Computed values

formula, symmetry, theory, remark, formation energy from the elements [eV atom⁻¹], experiment
Sr2AgPdNi4Au4, C2, WC, doubtful: it includes the strain energy of another functional's geometry, -0.22, -
H2HgNCl, Pmma, rev-vdW-DF2, -, -0.38, -
Cd2HgSSe2, Cmc21, PET-MAD-S 1.6 (machine-learned potential), -, -0.60, -
La4CoBiSb, Amm2, PBEsol, -, -0.68, -
Li3ClI2, Imm2, BEEF-vdW, doubtful: it includes the strain energy of another functional's geometry, -1.60, -
Ti4AgZn, P4/mmm, SevenNet-l3i5 (machine-learned potential), -, -0.15, -
chromium(III) nitride, I4/m, SOGGA, doubtful: it includes the strain energy of another functional's geometry, -0.59, CrN (Fm-3m): formation enthalpy -121 kJ/mol (298 K)
ordered GeSe0.5Te0.5, P2_1/m, optPBE-vdW, doubtful: it includes the strain energy of another functional's geometry, -0.14, -